Calculated properties

Task: estimate the PET-OMat-S+D3(BJ) (machine-learned potential) result for Cd3HgSSe3 (R3m).
Answer: second-order elastic constant C44 12.08 GPa, largest normal-mode wavenumber at the simulation cell's Brillouin-zone center 256.0 cm⁻¹, Poisson's ratio (Voigt–Reuss–Hill average) 0.377, longitudinal sound velocity vl (polycrystalline) 3.412 km s⁻¹, transverse wave speed cT in a polycrystalline solid 1.519 km s⁻¹ and θD from the mean sound velocity 168.1 K

Task: estimate the DFT (PBE) result for a (1 0 0)-oriented PdNiGe2 surface (Pmn21) (7.0 Å thick).
Answer: DOS within ~0.2 eV of EF 0.423 states/eV per atom

Q: What does DFT (PBE) give for an isolated sheet of GeSb2S2Te2 (R3m) (1 layer thick) (remark: doubtful)?
A: The CBM depth below vacuum is 4.95 eV.

Q: What does rev-vdW-DF2 give for an isolated sheet of NbBiCl (P3m1) (1 layer thick)?
A: The average nearest-neighbor distance is 2.707 Å, the vertical distance between the top and bottom atoms is 4.118 Å and the lattice parameter a is 3.252 Å.

Task: estimate the SevenNet-0 (machine-learned potential) result for a (0 0 1)-oriented RbF surface (Fm-3m) (16.4 Å thick).
Answer: surface energy σ 0.15 J m-2

Q: What does DFT (PBEsol) give for the (11-20) surface of Ru2PtNi (P3m1) (6.7 Å film)?
A: The WF is 4.82 eV.

Task: estimate the DFT (PBEsol) result for a neutral As-on-In antisite (next to 6 Sb) in In3AsSb2 (P-3m1) (24-atom cell).
Answer: DOS within ~0.4 eV of EF 0.483 states/eV per atom

Q: What does DFT (PBE) give for a (0 1 0)-oriented Ge4S2SeTe surface (Cm) (7.9 Å thick) (remark: doubtful: it includes the strain energy of another functional's geometry)?
A: The surface energy σ is 0.16 J m-2.